Computed values

We ran DFT-PBEsol on trigonal LaTaNi₂Ge₂ [P3̄m1, trigonal] and found that its elastic constant C33 is 170.7 GPa, its elastic constant C44 is 66.88 GPa, its intraband plasma frequency ωp (isotropic average) is 3.300 eV, its in-plane Drude plasma frequency is 3.652 eV, its Drude plasma energy ħω_p along the c axis is 2.446 eV and its orientation-averaged ρλ product is 14.54 10⁻¹⁶ Ω m².
When monoclinic Bi₃SbTe₄Br₄ [Cm, monoclinic] is calculated with r2SCAN+D4, the computed bandgap energy is 1.34 eV.
When monoclinic HfTiGe₂O₈ [Cm, monoclinic] is calculated with hybrid DFT (HSE06), the computed lowest direct band-gap energy E_dir is 4.628 eV.
When orthorhombic ordered Sc₀.₅Al₀.₅N [Cmmm, orthorhombic] is calculated with DFT (LDA) (remark: doubtful: the cell and its end members may not have kept one structure), the mixing enthalpy with respect to P42/mnm AlN and P42/mnm ScN is 91.94 meV/atom.
When trigonal AlLaNi₂As₂ [P3̄m1, trigonal] is calculated with r2SCAN+rVV10, the mean density of states in a window of roughly ±0.2 eV centred on EF is 0.108 states/eV per atom.
When rhombohedral LaPtAuIn [R3m, rhombohedral] is calculated with r2SCAN-L, the cell volume per atom is 23.5 Å³ per atom.
We ran r2SCAN+SOC on monoclinic Sc₂PbGe [Pm, monoclinic] and found that its computed bandgap energy is 0.00 eV.
When delafossite CuAlO2 [R-3m] (+0.8% uniaxial strain along [11-20]) is calculated with AM05, the E_strained − E_unstrained is 0.551 meV/atom and the uniaxial stress (tension positive) is 2.183 GPa.
When W2Cu [Fmmm] is calculated with PET-OMAD-S (machine-learned potential) (remark: without LO-TO splitting), the highest Γ-point phonon frequency is 226 1/cm.
When Zr3TaCN3 [Amm2] is calculated with DFT (LDA), the computed bandgap energy is 0.00 eV.
When cubic Na₂AuCl [Fm3̄m, cubic] is calculated with hybrid DFT (HSE06), the formation enthalpy is -0.84 eV atom⁻¹.
We ran DFT-PBEsol on tetragonal gallium niobate (GaNbO₄) [I4̄, tetragonal] (+2% axial strain in the [110] direction) (remark: without LO-TO splitting) and found that its highest Γ-point phonon frequency is 1009 1/cm.
When HfZrAu8 [P4/m] is calculated with N12 (remark: doubtful), the mean density of states in a window of roughly ±0.2 eV centred on EF is 0.364 states/eV per atom.
When tetragonal IrPd₃ [I4/mmm, tetragonal] is calculated with DFT (LDA) (remark: doubtful: it includes the strain energy of another functional's geometry), the formation enthalpy is 0.15 eV atom⁻¹.
When tetragonal Li₂GeMoN₄ [I4̄, tetragonal] ((001) plane strained biaxially by -1%) is calculated with hybrid DFT (HSE06) (remark: without LO-TO splitting), the highest Γ-point phonon frequency is 961 1/cm.
We ran DFT-PBEsol on Al6WO12 [R-3] (remark: doubtful) and found that its hole effective mass (harmonic mean over directions) is 0.991 mₑ.